First-principles data

compound	symmetry	theory	cell volume per atom [Å³ per atom]
Ca$_{3}$TeS$_{2}$	Immm, no. 71	r2SCAN+rVV10	25.9